DFT results

Within DFT-PBEsol, Ti5RuFe4 in P4/mmm ([110] axis strained by +2.4%, remaining dimensions unchanged) is found to have an average DOS within approximately ±0.2 eV of the Fermi level of 0.352 states/eV per atom, a strain energy Es of 6.890 meV/atom and a uniaxial stress σ (positive in tension) of 7.802 GPa.
Within PBEsol+SOC, Fe4CoSn2 in R-3m (at 12 GPa) is found to have an average DOS within approximately ±0.2 eV of the Fermi level of 0.670 states/eV per atom, a largest single-site spin moment (m_max) of 2.452 μB and a maximum on-site orbital magnetic moment (absolute value) of 0.060 μB.
Within optB86b-vdW, V2CoGa in Immm (+2.25% shear deformation between [001] and [010]) is found to have an average DOS within approximately ±0.2 eV of the Fermi level of 0.928 states/eV per atom and a ⟨vF⟩ of 2.486 10⁵ m/s.
InGaAl2Sb4 in P222 (+3.38% shear deformation between [010] and [100]) was studied in DFT-HSE06, where its average DOS within approximately ±0.2 eV of the Fermi level equals 0.304 states/eV per atom.
Fe3PtPd2Ni2 in Amm2 was studied in DFT-PBEsol, where its average DOS within approximately ±0.2 eV of the Fermi level equals 0.813 states/eV per atom, its spin polarization near the Fermi level equals -61.29 % and its largest single-site spin moment (m_max) equals 2.978 μB.
Within DFT (LDA), Zn2Al in Immm is found to have an average DOS within approximately ±0.2 eV of the Fermi level of 0.315 states/eV per atom.
Pd6AuCu in P4/mmm (+2.4% uniaxial strain along [001]) was studied in DFT-r2SCAN, where its average DOS within approximately ±0.2 eV of the Fermi level equals 0.987 states/eV per atom, its strain energy Es equals 2.551 meV/atom and its uniaxial stress σ (positive in tension) equals 2.260 GPa.
MnAl (manganese aluminum) in Pm-3m (+1% biaxial strain parallel to (110)) was studied in r2SCAN+SOC, where its average DOS within approximately ±0.2 eV of the Fermi level equals 0.514 states/eV per atom, its largest single-site spin moment (m_max) equals 3.316 μB and its maximum on-site orbital magnetic moment (absolute value) equals 0.012 μB. Measurements on unstrained MnAl (τ, P4/mmm) find an ordered moment of 1.94 μB (for Mn).
Within AM05, ZrNbCN in Pmma (+1% biaxial strain parallel to (001)) is found to have an average DOS within approximately ±0.2 eV of the Fermi level of 0.260 states/eV per atom.
Y2Ag2Al3 in C2/m was studied in r2SCAN+rVV10, where its average DOS within approximately ±0.2 eV of the Fermi level equals 0.427 states/eV per atom.
Within DFT (LDA), Ta2NbB4 in Immm is found to have an average DOS within approximately ±0.2 eV of the Fermi level of 0.274 states/eV per atom.
HfPt2Al in Fm-3m was studied in HSE12s, where its average DOS within approximately ±0.2 eV of the Fermi level equals 0.425 states/eV per atom and its ⟨vF⟩ equals 7.692 10⁵ m/s.
Within PBEsol+SOC, a two-dimensional structure of GeSeTe is found to have an average DOS within approximately ±0.2 eV of the Fermi level of 0.617 states/eV per atom.
Within MS0, D022 NbPd3 in I4/mmm is found to have an average DOS within approximately ±0.2 eV of the Fermi level of 0.427 states/eV per atom and a ⟨vF⟩ of 4.760 10⁵ m/s.
Within DFT-PBEsol, Sc3HfZn4 in P4/mmm is found to have an average DOS within approximately ±0.2 eV of the Fermi level of 0.900 states/eV per atom, a shear modulus (VRH average) of 47.73 GPa, a Young's modulus (Voigt–Reuss–Hill average) of 122.2 GPa, an elastic modulus C11 of 122.9 GPa, an elastic modulus C12 of 78.52 GPa and an elastic modulus C13 of 76.79 GPa.
1T-zirconium ditelluride (-2% axial strain in the [11-20] direction) was studied in HSE06+D3(BJ), where its average DOS within approximately ±0.2 eV of the Fermi level equals 0.159 states/eV per atom and its ⟨vF⟩ equals 4.520 10⁵ m/s.